Calculated properties

Task: estimate the r²SCAN+rVV10 result for a surface Al atom (bonded to 3 O, and to I of the adsorbate; 0.4 Å above the adsorbate-free surface's top heavy atom; one of 3 alike) beside intact adsorbed TiI4 on clean α-Al2O3(0001) slab (coverage 0.73 per nm²) (remark: partly dissociated, with a bond stretched by over 18%; at best metastable, as a reacted form is lower).
Answer: shortest bond length Al-O 1.70 Å, longest bond length Al-O 1.83 Å and bond length Al-I (to the adsorbate) 2.61 Å

Q: What does DD-PBE0 on HSE06 geometries give for a zirconium-for-aluminum substitution adjacent to the aluminum vacancy (ZrAl–VAl) in AlN (charge 0, spin 1, about Cs symmetry, nucleus: Al with 4 N at 1.87 to 1.89 Å, 1.87 Å from the atom with the most spin, mean of 2 alike, the lower in isotropic coupling's size of 2 such) (remark: the sign means little, as η is near 1)?
A: The quadrupole coupling eQVzz/h of ²⁷Al is -3.06 MHz.

Task: estimate the optB88-vdW//rev-vdW-DF2 result for the reaction Ir(EtCp)(chd)* + O* → Ir(chd)* + cyclo[C(CH2CH3)(O)CHCHCHCH]* on Ir(111) precovered with 5.0 O per nm² (1.61 nm² cell, chd: 1,3-cyclohexadiene) (remark: the same calculation in rev-vdW-DF2 missed its lab check on clean surfaces' barriers; an adsorbed state may be short-lived; the path may rise further; only an estimate, as no saddle converged).
Answer: activation barrier from the separately adsorbed reactants 1.24 eV

Q: What does RPBE on r²SCAN geometries give for substitutional Ge on the W site in amorphous W36Si14N50 (mean over sites) (remark: not checked against measurements; a learned potential made the glass; the glass settled further at some sites)?
A: The substitution energy (against bulk Ge and bulk W) is 0.93 eV.

Q: What does LDA on r²SCAN+rVV10 geometries give for an isolated slab with 6 metal-atom layers built from bulk P21/c ZrO2 in the (111) orientation (bare, doped with 2 Y for Zr and 1 O vacancy per 49 Å² cell, dopants in the outermost cation layer) (remark: not checked against measurements)?
A: The solution energy (taking up bixbyite Y2O3 and giving off monoclinic ZrO2) is -0.164 eV per Y and the change on doping in the vacuum-level step (face near the dopants minus far face) is -0.27 eV.

Q: What does B3LYP-D4/C-PCM with no outer waters give for the aqueous [Cd(C6H4O2)(OH)(H2O)]⁻ ion (roughly tetrahedral, singlet, ligand bound by 2 phenolic O; ligand, in any protonation state: catecholate)?
A: The shortest bond length from Cd to the ligand's phenolic O is 2.164 Å, the longest bond length from Cd to the ligand's phenolic O is 2.228 Å, the bond length from Cd to hydroxide is 2.079 Å and the bond length from Cd to water is 2.638 Å.

Task: estimate the harmonic transition-state theory on RPBE//rev-vdW-DF2 result for the reaction MoBr* + H* → Mo* + HBr* on Mo/Si-terminated tetragonal MoSi2(110) (remark: a lower path, on which other bonds change too, may exist).
Answer: log10 of the forward rate constant in s⁻¹ (200 °C, per site at unit coverages) -10.8, log10 of the forward rate constant in s⁻¹ (300 °C, per site at unit coverages) -6.7, log10 of the forward rate constant in s⁻¹ (400 °C, per site at unit coverages) -3.8 and log10 of the backward rate constant in s⁻¹ (300 °C, per site at unit coverages) 11.0

Task: estimate the B3LYP-D4/C-PCM result for the second intermediate in the aqueous cleavage of the Si-Si bond of Si(OH)3-SiH2PH2 (a cluster model of phosphorus-doped silicon) by water (3 further explicit waters, in pure water, associative path; at this point: with the bond broken and a new group on the center).
Answer: Si-Si distance (bond to the leaving group) 4.193 Å